Calculated properties

[PBE] NbTiC2 [No. 123], (1 1 0)-oriented surface, 6.6 Å film (remark: doubtful: it includes the strain energy of another functional's geometry): surface energy = 1.45 J/m²
[HSE06] Al8As7Bi [Pmm2], neutral Al vacancy (site 3 of 6), 32-atom cell (remark: doubtful): net spin moment of the cell = 0.001 μB, largest spin moment on one atom = 0.010 μB
[rVV10] GaInSe2 [No. 8], 2D sheet, 2 layers (remark: doubtful): ionization potential = 5.33 eV
[LDA] TeSeO6 [No. 5]: calculated band gap = 1.85 eV
[PBE] half-Heusler BiNiMg [No. 216], (1 1 0)-oriented surface, 8.9 Å film: surface energy = 0.81 J/m²
[PBE+D2] Ga3Zr [No. 139], (1 0 0)-oriented surface, 7.8 Å film: work function = 4.17 eV
[PBEsol] Ti2CN [R-3m], (10-10) surface, 5.2 Å film: density of states within about 0.2 eV of the Fermi level = 0.640 states/eV per atom
[rev-vdW-DF2] GeSb2S2Te2 [No. 160], Mg_Sb (next to 3 S and 3 Te), 1 in 8: lattice constant a = 4.046 Å, lattice constant c = 38.57 Å, mean distance from the doped site to its 6 nearest neighbours = 2.819 Å, change in volume per atom = -2.006 %
[PBEsol] InGa2AlSb4 [P1], neutral Ga-on-Al antisite, 32-atom cell, from the pure elements: defect formation energy = -0.02 eV
[HSE06@PBE] ZrHf2S6 [No. 12], 2D sheet, 2 layers: electron affinity = 4.87 eV
[PET-MAD-S 1.6 (machine-learned potential)] HfZr3TiN5 [R3m], neutral N vacancy (site 2 of 5), 40-atom cell, from the pure elements: defect formation energy = 3.15 eV
[r2SCAN] sodium zinc antimonide [No. 129], Au_Zn, 1 in 8: density of states within about 0.4 eV of the Fermi level = 0.150 states/eV per atom
[LDA] TlGaGe2Te2 [R3m], neutral Te vacancy (next to 3 Tl), 24-atom cell, from the pure elements: defect formation energy = 1.02 eV
[PET-MAD-S 1.6 (machine-learned potential)] PbSnSSe [R3m], (11-20) surface, 4.3 Å film: surface energy = 0.16 J/m²
[PBE] CuScOTe [No. 25], V_Sc^{×}, 32-atom cell: mean outward shift of the defect site's first shell of neighbours = 0.215 Å, largest shift of a host atom = 1.151 Å
[PBEsol] sodium ferrite [No. 12], Ba_Na, 1 in 8 (remark: doubtful: the moment doesn't fit the electron count, so bands are partly filled on this k-mesh): calculated gap between filled and empty levels = 0.000 eV
[HSE06@PBE] ZnMg2O3, thin film exposing the (10-10) face, about 10 Å thick ({211} on the underlying cubic axes), with Ca for the outermost Mg: ionization potential = 4.22 eV
[PET-OMat-S (machine-learned potential)] LaLi3CSe [No. 8], P_Se, 1 in 4: substitution energy = 1.58 eV
[LDA] AlInN2 [No. 31], (1 0 0)-oriented surface, 4.9 Å film: ionization potential = 5.49 eV
[r2SCAN] WCrSi4 [C2/m], (100) surface, 11.5 Å film (remark: doubtful): surface energy = 2.50 J/m²
[PBE] Zn3Li [No. 194], (0001)-oriented surface, 4.4 Å film: work function = 3.79 eV
[PBEsol] Zn3Hg3Se5Te [No. 156]: calculated gap between filled and empty levels = 0.000 eV
[PBE] ZrHf3O4S2Te2 [No. 1]: hole mass (harmonic mean over directions) = 0.650 m_e
[optB88-vdW] InAlSb2 [P3m1], neutral Al-on-Sb antisite (next to 1 Al and 3 In), 36-atom cell, from the pure elements (remark: doubtful: it includes the strain energy of another functional's geometry): defect formation energy = 1.19 eV